{"formula": "(101) surface of α-cristobalite SiO2 with a single-silanol density of 4.9 nm⁻²", "case": "etch step (*O)3Si(CH3) + Cl(g) → (*O)3Si(CH2•) + HCl(g) (Cl• taking H), 1.63 nm² cell", "xc": "rev-vdW-DF2//r2SCAN+rVV10", "remark": "not checked against measurements; without the halogen atom's spin-orbit coupling", "reactant adsorption energy (negative if bound) [eV]": -0.46, "E(separated products) − E(separated reactants) [eV]": 0.04}
{"formula": "β-Si3N4 (0001) slab, Si-H coverage 6.0 nm⁻² and NH coverage 6.0 nm⁻²", "case": "etch step (*N)2(*NH)SiH + HF(g) → (*N)2(*NH)SiF + H2(g) (HF replacing H), 1.50 nm² cell", "xc": "RPBE//r2SCAN+rVV10", "remark": "not checked against measurements", "reactant adsorption energy (negative if bound) [eV]": -0.13, "E(separated products) − E(separated reactants) [eV]": -1.31, "reaction energy ΔE_r (free reactants to adsorbed products, desorption excluded) [eV]": -1.28, "desorption energy E_des of the volatile product [eV]": -0.03}
{"formula": "Cl-Si(100) surface (2×1, 1 Cl on each dimer atom)", "case": "etch step (*Si)2(*SiCl)CCl + Cl2(g) → (*Si)2CCl2 + *SiCl2 (Cl2 breaking the C-Si dimer bond; C in place of the reacting Si atom), 1.18 nm² cell", "xc": "HSE06-D3(BJ)//r2SCAN+rVV10", "remark": "not checked against measurements", "reactant adsorption energy (negative if bound) [eV]": -0.19, "reaction energy from separated reactants to product [eV]": -1.26}
{"formula": "Ge(110):H (1 H per top Ge)", "case": "etch step (*Ge)(*GeH)2Ge• + CH3Cl(g) → (*Ge)(*GeH)2GeCl + CH3(g) (the dangling bond taking Cl from CH3Cl), 1.36 nm² cell", "xc": "RPBE//r2SCAN+rVV10", "remark": "not checked against measurements", "reactant adsorption energy (negative if bound) [eV]": 0.09, "E(separated products) − E(separated reactants) [eV]": 0.30, "reaction energy ΔE_r (free reactants to adsorbed products, desorption excluded) [eV]": 0.39, "desorption energy E_des of the volatile product [eV]": -0.08}